First-principles data

Q: What does DFT-r2SCAN give for Cu2SnTe3 (space group Cc) (Cc order)?
A: The D_calc is 6.058 g/cc, the average nearest-neighbor distance is 2.607 Å, the cell length a is 7.501 Å, the lattice constant b is 12.97 Å, the lattice constant c is 7.515 Å and the angle β between the conventional lattice vectors a and c is 109.5 deg.
As measured, Cu2SnTe3 (cubic, F-43m) has a density of 6.28 g/cm³ (calculated from X-ray cell).

Q: What does DFT-r2SCAN give for ordered AlP0.2As0.6Sb0.2 (space group No. 44)?
A: The D_calc is 3.607 g/cc, the average nearest-neighbor distance is 2.466 Å, the cell length a is 4.056 Å, the lattice constant b is 4.057 Å, the lattice constant c is 28.67 Å and the average nearest-neighbor distance at the 4-coordinate Al site is 2.485 Å.